First-principles data

(CH3)2NNH2* on I-precovered Mo(110), 5.3 I nm⁻², cell cross-section 1.12 nm^2 by rev-vdW-DF2 -> smallest bond length between N of the adsorbate and Mo of the surface 2.35 angstrom, max. C-N bond length (adsorbate) 1.46 angstrom, nitrogen–nitrogen bond length in the adsorbate 1.45 angstrom